Calculated properties

Formula & Space group & Case & Theory & Result \\
\hline
triclinic BeLa$_7$Ca$_{16}$Sb$_8$O$_{48}$ & P1 & - & r2SCANh & cell volume per atom 13.7 Å³ per atom \\
orthorhombic ordered Sc$_{0.2}$Ga$_{0.8}$N & Cmc2$_1$ & - & DFT-HSE06 & theoretical band-gap energy 3.67 eV \\
Ta2WAu & P4/mmm & (001) surface & RPBE & E$_{ad}$ of H using RPBE -0.69 eV \\
monoclinic ZnRe$_{10}$Mo$_3$W$_2$Hf$_8$ & C2/m & - & DFT-PBEsol & mean energy for a set of vacant lattice sites 3.14 eV \\